PBE gives Bi2O2Se (bismuth oxyselenide) (#139) an elastic stiffness coefficient c33 of 112.8 GPa and an elastic stiffness coefficient c44 of 11.04 GPa.